RuAl (CsCl prototype), Σ5 (310)[001] symmetric tilt GB, Ag on Ru site, ground-state solute position, one solute per 0.84 nm² of boundary
functional: DFT-r2SCAN
d_min(Ag-Al) at the Ag solute: 2.41 Å
d_min(Ag-Ru) at the Ag solute: 2.67 Å
QTAIM charge of the Ag solute: -0.54 e
atomic magnetic moment of the Ag solute, Hirshfeld partitioning: 0.00 Bohr magnetons
Voronoi polyhedral volume of the Ag solute atom: 16.8 Å³